compound & symmetry & system & method & remark & result & experiment \\
\hline
orthorhombic MoPt intermetallic & #51 & - & PET-OMat-S (machine-learned potential) & - & enthalpy of formation -0.34 eV per atom & - \\
Al3P2As & P3m1 & Ge substituting for Al (next to 4 P), 1 in 12 & HSE06 & doubtful & computed max. energy gap near E_F 1.183 eV; M_tot per cell 0.500 μ_B; maximum spin magnetic moment on a single atom 0.011 μ_B & - \\
Ca4Li7Al & P2/m & - & SevenNet-0 (machine-learned potential) & - & VRH shear modulus G 9.03 GPa; polycrystalline Young's modulus (Hill) 23.65 GPa; maximum zone-centre phonon frequency ω_max of the modelled cell 284.7 1/cm; ΔE_mix vs. Fd-3m CaAl2 and Fd-3m CaLi2 -11.07 meV per atom; Poisson's ratio (Voigt–Reuss–Hill average) 0.309; longitudinal acoustic velocity (polycrystalline average) 5.151 km/s & - \\
monoclinic Al3In2GaP3As3 & #8 & - & PBEsol+D3(BJ) & - & m_e* 0.10 m₀ & - \\
cubic ordered Ba0.5Ca0.5 & #221 & (1 1 0) facet, 19.6 Å film & WC & - & specific surface energy 0.59 J/m^2 & - \\
IrPdSi2 & Pmn21 & (100) surface, 3.5 Å film & PET-OMat-S (machine-learned potential) & - & specific surface energy 1.31 J/m^2 & - \\
trigonal ordered In0.5Ga0.5N & #156 & (11-20) facet, 6.7 Å film & HSE06@PBE & - & valence band maximum below the vacuum level 6.18 eV & - \\
ScGe & Cmcm & - & LDA & - & volume per atom 18.0 Å³ per atom & - \\
PtS2 & P-3m1 & sheet, 2 layers & rev-vdW-DF2 & - & m_e* 0.36 m₀ & - \\
orthorhombic ordered Mg0.125Zn0.875O & #38 & - & HSE06 & - & computed max. energy gap near E_F 2.668 eV; computed HOMO-LUMO gap 2.668 eV & - \\
YAl2InN4 & P2/m & - & r2SCAN & - & directional harmonic mean hole mass ⟨1/m_h*⟩⁻¹ 0.594 m₀ & - \\
NbP & I41md & (110) surface, 3.5 Å film & PBE & - & vacuum work function 4.17 eV & - \\
B1 magnesium sulphide & - & (0 0 1) facet, 5.2 Å film & MS2 & - & electron affinity χ 2.18 eV & - \\
rhombohedral ordered In0.5Ga0.5S0.5Se0.5 & #160 & - & LDA & - & m_e* 0.09 m₀ & - \\
Zn2NCl & Pna21 & (100) surface, 9.1 Å film & PBE+D3 & - & electron affinity χ 3.81 eV & - \\
ordered SnSTe0.5Se0.5 & - & sheet & PBE & doubtful & vacuum work function 4.84 eV & - \\
tetragonal ordered Zn0.5Cd0.5O & #123 & (1 1 0) facet, 4.5 Å film & LDA+U & - & DOS within ~0.2 eV of E_F 0.064 states/eV per atom & - \\
wurtzite gallium(III) arsenide & #186 & (11-20) facet, 10.1 Å film & PET-OMAD-S (machine-learned potential) & - & specific surface energy 0.59 J/m^2 & GaAs (F-43m): surface energy 0.76 J/m² (single crystal, (110) face, double cantilever beam) \\
cubic ordered PbTe0.75S0.25 & #221 & - & PBE & - & volume per atom 33.5 Å³ per atom & - \\
Al4PAs2Sb & R3m & (11-20) surface, 6.1 Å film & AM05 & - & valence band maximum below the vacuum level 4.92 eV & - \\
WMoS2Te2 & Cm & sheet, 2 layers & HSE06@PBE & - & valence band maximum below the vacuum level 5.14 eV & - \\
diamond (carbon) & - & (1 1 1) facet, 6.2 Å film, hydrogen-capped & PBEsol & - & nucleus-to-nucleus film thickness excluding hydrogen atoms 4.577 angstrom; smallest separation between two non-hydrogen atoms 1.531 angstrom & - \\
trigonal Hf2ZrCN2 & #164 & (10-10) facet, 11.3 Å film & optB88-vdW & doubtful: it includes the strain energy of another functional's geometry & specific surface energy 3.06 J/m^2 & - \\
hexagonal ordered Sc0.625Al0.375N & #187 & neutral Al on the Sc site (site 3 of 3), 48-atom cell & r2SCAN & - & mean outward relaxation of the nearest neighbours around the defect -0.121 angstrom; largest host-atom relaxation distance 0.133 angstrom & - \\